Simulation summary

## bixbyite In₂O₃, molybdenum–silicon complex (Mo_In–Si_In), charge +2, spin 1, on the In site with 6 O at a mean 2.19 Å and the In site with 6 O at a mean 2.19 Å, about C1 symmetry, nucleus: In with 6 O at 2.16 to 2.33 Å, 3.41 Å from the atom with the most spin
r2SCAN on HSE06 geometries results
e²Qq/h of ¹¹⁵In: 169 MHz
Voronoi spin population of the atom: 0.010 electrons